Computed values

When FeV2O4 [Fd-3m, No. 227] is calculated with DFT (r2SCAN), the cohesive energy is 5.93 eV per atom. Experimentally, BaO (Fm-3m) has a cohesive energy of 983 kJ/mol (298 K, standard enthalpy of atomisation). When NaCl-type BaO is calculated with DFT (r2SCAN), the cohesive energy is 5.20 eV per atom. When RuGa2 [Fddd, No. 70] is calculated with DFT (r2SCAN), the cohesive energy is 4.43 eV per atom. In the lab, V4O7 (P-1) shows a cohesive energy of 6.0567 eV per atom (triclinic, 0 K). When V4O7 [P-1, No. 2] is calculated with DFT (r2SCAN), the cohesive energy is 6.17 eV per atom. We ran DFT (r2SCAN) on pseudowollastonite-type SrSiO3 and found that its cohesive energy is 6.27 eV per atom. Experiment gives TiTe2 (P-3m1) a cohesive energy of 3.84 eV per atom (heats of formation). When 1T-TiTe2 [P-3m1, No. 164] is calculated with DFT (r2SCAN), the cohesive energy is 3.90 eV per atom. When double perovskite Ca2AlNbO6 is calculated with DFT (r2SCAN), the cohesive energy is 6.41 eV per atom. Measurements on InSb (F-43m) find a cohesive energy of 523 kJ/mol (enthalpy of atomization). We ran DFT (r2SCAN) on InSb and found that its cohesive energy is 2.71 eV per atom. When ZnMoO4 [P-1] is calculated with DFT (r2SCAN), the cohesive energy is 5.06 eV per atom. Experiment gives ThC (Fm-3m) a cohesive energy of 1435 kJ/mol (heats of formation). When rock salt ThC [Fm-3m, No. 225] is calculated with r²SCAN+rVV10, the cohesive energy is 7.46 eV per atom. When CsYCdSe3 [Cmcm, No. 63] is calculated with r²SCAN+rVV10, the cohesive energy is 4.04 eV per atom. We ran r²SCAN+rVV10 on Mn5Si3-type Zr5Si3 and found that its cohesive energy is 6.43 eV per atom. When Sn2P2Se6 [P2_1/c, No. 14] is calculated with DFT (r2SCAN) (remark: it relaxed far from the starting structure), the cohesive energy is 3.13 eV per atom. When WO2 (P21/c) is measured, the cohesive energy is 6.6854 eV per atom (monoclinic, 0 K). We ran DFT (r2SCAN) on monoclinic WO2 and found that its cohesive energy is 6.63 eV per atom. We ran r²SCAN+rVV10 on Ru3Sn7 [Im-3m, No. 229] and found that its cohesive energy is 4.64 eV per atom. As measured, GeSe (Pnma) has a cohesive energy of 642 kJ/mol, or 3.33 eV per atom (heats of formation). We ran RPA on alpha-GeSe [Pnma, No. 62] (structure from r2SCAN with the rVV10 vdW correction) and found that its cohesive energy is 3.30 eV per atom. When pyrite-type ZnS2 is calculated with DFT (r2SCAN), the cohesive energy is 2.97 eV per atom. We ran DFT (r2SCAN) on C15 LaRh2 [Fd-3m, No. 227] and found that its cohesive energy is 5.67 eV per atom. In experiments on IrO2 (P42/mnm), the cohesive energy is 4.6736 eV per atom (tetragonal, 0 K). We ran DFT (r2SCAN) on IrO2 [P42/mnm] and found that its cohesive energy is 5.19 eV per atom. When B2 NiAl (using the r²SCAN-relaxed structure) is calculated with RPA, the cohesive energy is 4.34 eV per atom. We ran DFT (r2SCAN) on Fe2P-type Ni2P and found that its cohesive energy is 4.71 eV per atom. In experiments on Na2S (Fm-3m), the cohesive energy is 2.94 eV per atom (heats of formation). We ran DFT (r2SCAN) on antifluorite Na2S and found that its cohesive energy is 2.98 eV per atom. We ran DFT (r2SCAN) on Rh2VSn [I4/mmm, No. 139] and found that its cohesive energy is 5.16 eV per atom. When zircon-type ZrSiO4 is calculated with r²SCAN+rVV10, the cohesive energy is 7.18 eV per atom. When Laves phase CsBi2 [Fd-3m, No. 227] is calculated with DFT (r2SCAN), the cohesive energy is 2.15 eV per atom. When C15 LuRh2 is calculated with DFT (r2SCAN), the cohesive energy is 5.83 eV per atom. Experimentally, InP (F-43m) has a cohesive energy of 157.4 kcal/mol (sphalerite, heat of atomization from formation and evaporation heats). We ran r²SCAN+rVV10 on InP and found that its cohesive energy is 3.45 eV per atom. In the lab, Ca (Fm-3m) shows a cohesive energy of 178 kJ/mol. We ran DFT (r2SCAN) on fcc Ca [Fm-3m, No. 225] and found that its cohesive energy is 2.08 eV per atom. As measured, ZrNi (Cmcm) has a cohesive energy of 5.88 eV per atom (B33 (CrB type)). When B33 ZrNi [Cmcm] is calculated with DFT (r2SCAN), the cohesive energy is 5.63 eV per atom. In experiments on Sn (Fd-3m), the cohesive energy is 3.12 eV per atom (α). When alpha-Sn is calculated with r²SCAN+rVV10, the cohesive energy is 3.47 eV per atom. When AuCu3-type LuPd3 is calculated with DFT (r2SCAN), the cohesive energy is 5.08 eV per atom. We ran DFT (r2SCAN) on A15 Nb3Pb [Pm-3n, No. 223] and found that its cohesive energy is 5.48 eV per atom.